First-principles data

gaseous WF6(PMe3), name: hexafluoro(trimethylphosphine)tungsten
functional: r2SCAN-D4//ωB97X-D3(BJ)
remark: not checked against measurements
vertical ionization energy: 9.89 eV
adiabatic ionization energy (the cation is in loosely held pieces): 7.65 eV
vertical electron affinity: 1.06 eV
adiabatic electron affinity (the anion is in loosely held pieces): 2.31 eV
anion vertical detachment energy (the anion is in loosely held pieces): 3.26 eV

gaseous AlH(NMe2)2, name: bis(dimethylamido)hydridoaluminium
functional: ωB97M-V//ωB97X-D3(BJ)
vertical ionization energy: 8.02 eV

gaseous PtCl(CO), name: carbonylchloroplatinum
functional: r2SCAN-D4//ωB97X-D3(BJ)
remark: not checked against measurements
vertical ionization energy: 10.18 eV
adiabatic ionization energy: 9.81 eV
vertical electron affinity: 3.47 eV
adiabatic electron affinity: 3.69 eV
anion vertical detachment energy: 3.78 eV

gaseous HfMe3, name: trimethylhafnium
functional: r2SCAN-D4//ωB97X-D3(BJ)
remark: not checked against measurements
vertical ionization energy: 6.62 eV
adiabatic ionization energy: 6.19 eV
vertical electron affinity: 0.27 eV
adiabatic electron affinity: 0.35 eV
anion vertical detachment energy: 0.38 eV

gaseous HfCpCl, name: chloro(cyclopentadienyl)hafnium
functional: B2GP-PLYP-D3(BJ)//ωB97X-D3(BJ)
remark: not checked against measurements; a ground state's spin is unsure
vertical ionization energy: 6.64 eV
adiabatic ionization energy: 6.46 eV
vertical electron affinity: 0.69 eV
adiabatic electron affinity: 0.72 eV

gaseous B(CH2SiMe3)Cl2, name: dichloro(trimethylsilylmethyl)borane
functional: ωB97M-V//ωB97X-D3(BJ)
vertical ionization energy: 10.42 eV
adiabatic ionization energy: 9.50 eV

gaseous FCN, name: cyanogen fluoride
functional: CCSD(T)//ωB97X-D3(BJ)
vertical ionization energy: 13.68 eV
adiabatic ionization energy: 13.27 eV
adiabatic electron affinity: 0.30 eV

gaseous Hf(OiPr)2, name: diisopropoxohafnium
functional: PBE0-D3(BJ)//ωB97X-D3(BJ)
remark: not checked against measurements
vertical ionization energy: 6.25 eV
adiabatic ionization energy: 5.78 eV
adiabatic electron affinity: 0.25 eV
anion vertical detachment energy: 0.53 eV